DFT results

GdRh3B (Pm-3m) | r2SCAN | EFG tensor eigenvalue V_zz for Gd 0.00 ×10²¹ V/m² | EFG tensor eigenvalue V_zz for Rh -4.35 ×10²¹ V/m² | asymmetry parameter η of the Rh EFG tensor 0.00 | EFG tensor eigenvalue V_zz for B 0.00 ×10²¹ V/m²
HfPtCu4 (F-43m) | r2SCAN | EFG tensor eigenvalue V_zz for Hf 0.00 ×10²¹ V/m² | EFG tensor eigenvalue V_zz for Pt 0.00 ×10²¹ V/m² | EFG tensor eigenvalue V_zz for Cu -1.98 ×10²¹ V/m² | asymmetry parameter η of the Cu EFG tensor 0.00 | absolute value of eQV_zz/h at the copper nucleus 10.5 MHz | highest NQR transition frequency for Cu 5.26 MHz
Rb6Ag2O (P63mc) | r2SCAN | EFG tensor eigenvalue V_zz for O 0.12 ×10²¹ V/m² | asymmetry parameter η of the O EFG tensor 0.00 | absolute value of eQV_zz/h at the oxygen nucleus 0.074 MHz | highest NQR transition frequency for O 0.022 MHz
Ca6TeS4 (Cmcm) | r2SCAN+rVV10 | EFG tensor eigenvalue V_zz for Te -13.2 ×10²¹ V/m² | asymmetry parameter η of the Te EFG tensor 0.65
LaRuRh2B (P4/mmm) | r2SCAN | EFG tensor eigenvalue V_zz for La -2.45 ×10²¹ V/m² | asymmetry parameter η of the La EFG tensor 0.00 | absolute value of eQV_zz/h at the lanthanum nucleus 12.2 MHz | highest NQR transition frequency for La 2.62 MHz | EFG tensor eigenvalue V_zz for Ru -9.52 ×10²¹ V/m² | asymmetry parameter η of the Ru EFG tensor 0.00
Mg5Rh6Sn (Cmmm) | r2SCAN | EFG tensor eigenvalue V_zz for Sn -0.47 ×10²¹ V/m² | asymmetry parameter η of the Sn EFG tensor 0.59
Sc3Cu4Ga2 (C2/m) | r2SCAN | EFG tensor eigenvalue V_zz for Ga 10.8 ×10²¹ V/m² | asymmetry parameter η of the Ga EFG tensor 0.20 | absolute value of eQV_zz/h at the gallium nucleus 44.8 MHz | highest NQR transition frequency for Ga 22.6 MHz
Li2Cu5Si4O14 (P-1) | r2SCAN+U | EFG tensor eigenvalue V_zz for Li -0.087 ×10²¹ V/m² | asymmetry parameter η of the Li EFG tensor 0.52 | absolute value of eQV_zz/h at the lithium nucleus 0.084 MHz | highest NQR transition frequency for Li 0.044 MHz
CsLiThBr6 (P-31c) | r2SCAN+rVV10 | EFG tensor eigenvalue V_zz for Br 5.84 ×10²¹ V/m² | asymmetry parameter η of the Br EFG tensor 0.89 | absolute value of eQV_zz/h at the bromine nucleus 43.6 MHz | highest NQR transition frequency for Br 24.5 MHz
Ta6W5Al (Immm) | r2SCAN | EFG tensor eigenvalue V_zz for Al 0.23 ×10²¹ V/m² | asymmetry parameter η of the Al EFG tensor 0.75 | absolute value of eQV_zz/h at the aluminum nucleus 0.830 MHz | highest NQR transition frequency for Al 0.229 MHz
CaY2Ni9 (R-3m) | r2SCAN | EFG tensor eigenvalue V_zz for Ca 3.03 ×10²¹ V/m² | asymmetry parameter η of the Ca EFG tensor 0.00 | absolute value of eQV_zz/h at the calcium nucleus 2.99 MHz | highest NQR transition frequency for Ca 0.641 MHz | EFG tensor eigenvalue V_zz for Y 1.23 ×10²¹ V/m² | asymmetry parameter η of the Y EFG tensor 0.00
YbPtIn2 (Cmcm) | r2SCAN | EFG tensor eigenvalue V_zz for In 7.76 ×10²¹ V/m² | asymmetry parameter η of the In EFG tensor 0.37 | absolute value of eQV_zz/h at the indium nucleus 145 MHz | highest NQR transition frequency for In 23.9 MHz